{"compound": "solid Zn(C14H24N)(C5Me5) (C14H24N has SMILES Cc1c(C)c(C)[c-](CCCN(C)C)c1C)", "system": "molecular solid, space group: P21/c, formula units per primitive cell: 4", "method": "PBE0-D4//rev-vdW-DF2", "remark": "the same calculation in rev-vdW-DF2 missed its lab check on differences between like compounds", "electronic sublimation energy (no vibrational corrections) [kJ mol⁻¹]": 121.3, "enthalpy of sublimation at 298 K, estimated as the static sublimation energy minus 2RT [kJ mol⁻¹]": 116.4, "static sublimation energy (D4 dispersion term only) [kJ mol⁻¹]": 133.9}
{"compound": "Pt_5 cluster on the bare TiN(111) surface with Ti as the outermost layer", "system": "before reaction with the surface", "method": "r2SCAN+rVV10", "remark": "this method missed its lab check; a larger cell may hold a lower, longer shape; the slab's magnetism may be an artefact", "energy of the heaped or upright form less the flat-lying form [eV]": 3.07}
{"compound": "4H-silicon carbide", "system": "Mg_{Si} center, at the 2a Wyckoff position, CN = 4 (C), d_avg = 1.88 Å, growth conditions most favourable for incorporation, Δμ(Mg) = -0.01 eV, Δμ(Si) = -0.59 eV, zero = pure element", "method": "r2SCAN with HSE06 band edges + a polaron self-interaction correction", "remark": "a lower state may be missing; not checked against measurements", "formation energy (charge -1, Fermi level at VBM) [eV]": 4.94}
{"compound": "non-crystalline SiO₂ with 4.1 surface OH groups per square nanometer", "system": "reaction O-H* + Ru(EtCp)(NC4H4) → O-Ru(EtCp)* + pyrrole (Ru(EtCp)(NC4H4) = (ethylcyclopentadienyl)(pyrrolyl)ruthenium) at a full inhibitor layer of bis(dimethylamino)dimethylsilane (bound by SiMe2(NMe2)2 + H* → SiC4H12N* + C2H7N; 2.1 per nm²), 1.45 nm² supercell", "method": "HSE06-D3(BJ)//r2SCAN+rVV10", "remark": "not checked against measurements; one patch of a glass that a learned potential made; the slab has a lower form", "energy change of reaction from isolated reactants to adsorbed products [eV]": 0.59, "reaction energy from the separated reactants to the separated products [eV]": 1.28}
{"compound": "ZrSe₂/In₂S₃ heterobilayer with polar α-In₂Se₃-type In₂S₃", "system": "1×1 on 1×1 supercell, polar layer strained to match, polarization pointing away from ZrSe₂, which sits on the sixfold-coordinated side", "method": "r2SCAN+rVV10", "remark": "not checked against measurements", "calculated energy band gap [eV]": 0.47}
{"compound": "clean IrO₂(110) surface", "system": "etch step CH3Cl(g) → CH3 (on 1 Ir) + Cl (on 1 Ir) (CH3Cl breaking its C-Cl bond), 1.20 nm² surface cell", "method": "transition-state theory on r2SCAN+rVV10", "remark": "not checked against measurements", "log10 of the rate constant (s⁻¹) from the adsorbed state at 25 °C": -1.2, "log10 of the rate constant (s⁻¹) from the adsorbed state at 250 °C": 4.4, "log10 of the rate constant (s⁻¹) from the adsorbed state at 600 °C": 7.5}
{"compound": "RuAl (ruthenium aluminide)", "space_group": "Pm3̄m", "system": "Mg substituting for Ru at the (112) antiphase boundary, R = 1/2[111̄], after in-plane sliding away from the ideal structure", "method": "r²SCAN", "magnesium Bader net charge at the nearest site to the fault plane [e]": 1.58, "nearest-neighbour distance of Mg at the site closest to the fault plane [Å]": 2.596, "Bader charge of Mg far from the fault [e]": 1.57, "nearest-neighbor distance of Mg far from the fault [Å]": 2.708, "relaxation volume far from the fault [Å3]": 5.6}
{"compound": "Pt (platinum)", "space_group": "Fm3̄m", "system": "Clᵢ center, in 1 bar HCl + 1 bar H₂, provided no compound precipitates", "method": "r²SCAN", "remark": "not checked against measurements; run without spin, though r2SCAN would give the crystal moments; the small cell strains the interstitial, raising its energy", "log10 of the chlorine solubility (atoms per host atom) at 100 °C": -89.7, "log10 of the chlorine solubility (atoms per host atom) at 400 °C": -52.1, "log10 of the chlorine solubility (atoms per host atom) at 800 °C": -34.5}
{"compound": "amorphous InGaZnO4 of low density (5.53 g/cm³)", "system": "O atom (bonded to 4 In; 3.92 Å from the defect) at an O vacancy (charge 0; the missing O was bonded to 2 In and 1 Ga; nearest metals Ga at 1.2 Å, In at 1.8 Å, In at 2.6 Å, Ga at 3.3 Å and Zn at 3.6 Å)", "method": "HSE06 on r2SCAN geometries", "remark": "such values missed their lab check; a learned potential made the glass", "C_Q (e²qQ/h) of ¹⁷O [MHz]": -2.03}
{"compound": "AlCl₃ adsorption complex on Si₀.₅Ge₀.₅(100)-(2x1) at an chlorine coverage of one atom per dimer atom", "system": "molecularly adsorbed at 0.82 per nm²", "method": "r2SCAN+rVV10", "remark": "one random arrangement of the alloy", "Bader net charge on the adsorbed molecule or its fragments [e]": 0.00, "ΔE_vac on adsorption [eV]": 0.64}
{"compound": "cubic indium oxide", "system": "Al_{In} center, indium site having 6 oxygen neighbours, mean distance 2.18 Å, excess of spin-up over spin-down worth 1 μB at charge +1 and 0 μB at charge 0, charge +1 relaxed to a metastable form", "method": "HISS", "remark": "from an extrapolated curve; such values missed their lab check", "relaxation energy in charge state +1, from the equilibrium geometry of charge state 0 [eV]": 1.18, "S (q = +1, from the q = 0 geometry)": 37}
{"compound": "NbSi₂(101̄2) slab with one Br atom substituted at the Nb site 3.3 Å below its Si-terminated surface", "system": "Br moves off-site on relaxation", "method": "rev-vdW-DF2", "remark": "this method missed its lab check on pure metals; a host atom moved far off its site; metastable, as a structure with a displaced host atom lies over 1 eV lower", "Br-for-Nb substitutional energy with μ(Br) = E(HBr, gas) − ½E(H₂, gas) and μ(Nb) = E(solid Nb) per atom [eV]": 5.09}
{"compound": "gas-phase ion-pair formation e⁻ + ZnH(OSiMe3) → ZnH⁺ + OSiMe3⁻ + e⁻", "method": "PBE0-D3(BJ)//ωB97X-D3(BJ)", "remark": "not checked against measurements", "thermodynamic threshold energy at 0 K [eV]": 9.58}
{"compound": "Si dangling bond (backed by two Si and one O) with added F near the interface of HfO2/nitrided SiO2 on Si(001)", "system": "in the silicon layer, 0.4 Å away from interface 4 with SiO₂, bottom (001) face", "method": "HSE06", "remark": "one site in one model; shallow levels aren't counted; a lower structure may be missing", "equilibrium charge state for any Fermi level position in the Si gap [e]": 0.00}
{"compound": "the reaction CH2C(CH2)NH2* → CH2C(CH2)NH* + H* on Si-terminated NiSi2(111)", "method": "optB88-vdW//rev-vdW-DF2", "remark": "the same calculation in rev-vdW-DF2 missed its lab check", "activation energy (Ea) relative to the adsorbed reactant state [eV]": 0.77}
{"compound": "dissociation of adsorbed SiBrI into SiBr* and I* on Si-terminated t-MoSi₂(112) (tetragonal)", "method": "harmonic transition-state theory on optB88-vdW//rev-vdW-DF2", "remark": "the same calculation in rev-vdW-DF2 missed its lab check on barriers; the surface itself rearranges", "log10 kb (s⁻¹ per site, unit coverages) at 300 °C": 9.5}
{"compound": "gas-phase reaction Hf(NMe2)4(OH2) → Hf(NMe2)4 + H2O", "method": "PBE0-D3(BJ)", "remark": "not checked against measurements; a species has a lower, rearranged form", "bond strength as the dissociation enthalpy at T = 298 K [kJ mol⁻¹]": 27.4, "entropy change of the reaction at 298 K and 1 bar [J/(mol K)]": 149}
{"compound": "displacement of 2 H₂O from [Sn(H₂O)₅]²⁺(aq) by C₂H₃O₂⁻(aq) to form [Sn(C₂H₄O₂)(OH)(H₂O)₂]⁺(aq)", "system": "ligand, in any protonation state: acetate", "method": "DLPNO-CCSD(T)/CBS//B3LYP-D4 plus ωB97M-V/SMD solvation with no outer waters", "remark": "the same calculation in ωB97M-V/SMD missed its lab check; the method's mean absolute error on like measurements is 9.5 log units", "lg K for complex formation at 25 °C": 11.8}
{"compound": "W(CO)₃⁻ formation through loss of neutral CO in DEA to gaseous W(CO)₄", "method": "r2SCAN-D4//ωB97X-D3(BJ)", "remark": "not checked against measurements", "thermodynamic threshold energy at 0 K [eV]": 0.22}
{"compound": "C at the Σ27 (115)[1-10] symmetric tilt grain boundary in fcc Cu", "system": "solute in interstitial positions, 3.01 per nm² of boundary area", "method": "r²SCAN", "remark": "may depend on the cell's size; the solute changed the boundary's structure", "minimum C-Cu distance [Å]": 2.03, "shortest C–C interatomic distance [Å]": 2.53, "Bader charge of the C solute [e]": -0.94, "grain boundary expansion relative to the clean boundary, measured along the boundary normal [Å]": 0.39}
{"compound": "wurtzite gallium nitride", "space_group": "P6₃mc", "system": "B_{Ga} center, charge +1, spin 1/2, about C3v symmetry, nucleus: Ga with 4 N at 1.93 to 1.94 Å, 1.93 Å from the atom with the most spin, mean of 3 alike", "method": "DD-PBE0 on HSE06 geometries", "⁶⁹Ga nuclear quadrupole coupling eQV_zz/h [MHz]": 12.5, "∫(ρ↑ − ρ↓) dV over the atom's Voronoi cell [electrons]": -0.004}
{"compound": "an extra K atom in amorphous ZrO2", "system": "charge +1, mean over cells", "method": "r2SCAN+rVV10 on r2SCAN geometries", "remark": "not checked against measurements; a learned potential made the glass; a lower path may be missing", "diffusion barrier for 10 Å of travel starting at the global-minimum site [eV]": 3.81}
{"compound": "bare Si(100), with buckled dimers (p(2×2))", "system": "C atom (in CH3Zn; bonded to 3 H and Zn) of reacted ZnMe2 (split into CH3Zn (on Si) and CH3 (on Si)), coverage 0.85 per nm²", "method": "r2SCAN ΔSCF on r2SCAN+rVV10 geometries", "remark": "not checked against measurements; other products may be lower", "core-level C 1s binding-energy shift (relative to C bonded to 3 H and Zn in gaseous ZnMe2) [eV]": -1.03, "initial-state part of the C 1s shift (relative to C bonded to 3 H and Zn in gaseous ZnMe2) [eV]": 0.60, "final-state (screening) part of the C 1s shift (relative to C bonded to 3 H and Zn in gaseous ZnMe2) [eV]": -1.63}
{"compound": "aqueous [TeOF5]⁻", "system": "octahedral, singlet", "method": "ωB97M-V/SMD//B3LYP-D4 with no outer waters", "HOMO energy [eV]": -11.530, "LUMO energy level (E_LUMO, potentially a diffuse state) [eV]": -1.221, "continuum-model energy of solvation [kJ mol⁻¹]": -202.2, "electric dipole moment with respect to the center of mass [D]": 1.77}